Computed values

Fe2 Pr1 Si2 (space group I4/mmm); r²SCAN (remark: 4f moments left out); net magnetization: 1.02 μB per atom
Be2 Mg1 Nb2 S6 (space group Pc); r²SCAN; net magnetization: 0.00 μB per atom
CuI (space group Pa-3); r2SCAN+rVV10; net magnetization: 0.00 μB per atom
Ca2 Mn1 O3 (space group C2/c); r2SCAN+U; net magnetization: 0.00 μB per atom
Sr2MnTeO6 (space group R-3); r2SCAN+U; net magnetization: 0.00 μB per atom
Cu1 O6 Sr2 Ta1 (space group I4/m); HSE06; net magnetization: 0.00 μB per atom
Cl4 Na2 Sn1 (space group Imma); r²SCAN; net magnetization: 0.00 μB per atom
Cl5 Mn2 (space group P21); r2SCAN+U+rVV10; net magnetization: 0.00 μB per atom
Au7 K4 Sn2 (space group R-3m); r²SCAN; net magnetization: 0.00 μB per atom
KMo2F7 (space group C2); r2SCAN+U; net magnetization: 0.00 μB per atom
F13 Mn4 (space group P1); r2SCAN+rVV10 (remark: the magnetic order is undecided); net magnetization: 0.06 μB per atom
Co2 Cs2 O5 (space group R-3m); r2SCAN+U; net magnetization: 0.00 μB per atom
arsenous iodide (space group R-3); HSE06+D3; net magnetization: 0.00 μB per atom
Cs1 Cu4 K1 S4 (space group Cmmm); r²SCAN; net magnetization: 0.00 μB per atom
Sr5PtCdTl (space group Ima2); r²SCAN; net magnetization: 0.00 μB per atom
Cs2RbMnF6 (space group I4/mmm); r2SCAN+U (remark: the magnetic order is undecided); net magnetization: 0.40 μB per atom
La1 Os1 Rh2 Si2 (space group Cmmm); r²SCAN; net magnetization: 0.00 μB per atom
Br2 N2 Os1 (space group Immm); rev-vdW-DF2; net magnetization: 0.00 μB per atom
Br6 Cs2 Re1 (space group Fm-3m); PBE; net magnetization: 0.00 μB per atom
Cs2 Mn1 O2 (space group I4/mmm); HSE06; net magnetization: 0.00 μB per atom
Cr1 Mn2 O6 Re1 (space group R3); r2SCAN+U (remark: the magnetic order is undecided); net magnetization: 0.50 μB per atom
K9 Mg8 O30 Sb7 (space group Cm); r2SCAN+rVV10; net magnetization: 0.00 μB per atom
Cl2 K1 Na1 (space group R-3m); r2SCAN+rVV10; net magnetization: 0.00 μB per atom
Na1 Sc2 Se4 V1 (space group P2/m); r2SCAN+rVV10; net magnetization: 0.25 μB per atom